Computed values

1. TlInF3 (C2/m, #12), (110) surface plane, 16.7 Å thick layer: DFT (PBEsol) surface energy per unit area 0.20 J/m²
2. CmCl3 (P63/m, #176), (0001) surface plane, 8.2 Å thick layer: HSE06 hybrid DFT (remark: doubtful: it includes the strain energy of another functional's geometry) surface energy per unit area 0.28 J/m²
3. Ni2B (Fm-3m, #225), (110) surface plane, 8.5 Å thick layer: PET-OMat-S (machine-learned potential) surface energy per unit area 2.17 J/m²
4. TaNbSe8 (P422), (100) surface, 17.6 Å film: r2SCAN meta-GGA surface energy per unit area 0.08 J/m²
5. K2TlPO4 (Imm2), (100) surface, 8.5 Å film: MACE-MPA-0 (machine-learned potential) surface energy per unit area 0.46 J/m²
6. Nb2Ni (I4/mcm, #140), (101) surface plane, 11.4 Å thick layer: r2SCAN+rVV10 surface energy per unit area 2.94 J/m²
7. NiSe (P42/mnm, #136), (110) surface plane, 9.1 Å thick layer: DFT (PBEsol) surface energy per unit area 1.29 J/m²
8. Hf2RuGe2 (P4/mbm, #127), (100) surface plane, 9.6 Å thick layer: MS-PBEl (remark: doubtful: it includes the strain energy of another functional's geometry) surface energy per unit area 2.04 J/m²
9. Sr3GeO (Pnma, #62), (100) surface plane, 14.2 Å thick layer: r2SCAN+D3(BJ)-ATM surface energy per unit area 0.74 J/m²
10. AgCu2 (P3112, #151), (11-20) surface plane, 8.4 Å thick layer: r2SCAN meta-GGA surface energy per unit area 1.37 J/m²
11. La2Sb (P4/nmm, #129), (101) surface plane, 4.1 Å thick layer: DFT (PBEsol) surface energy per unit area 0.99 J/m²
12. Ra2Sn (Fm-3m, #225), (111) surface plane, 4.9 Å thick layer: SCAN+rVV10 surface energy per unit area 0.34 J/m²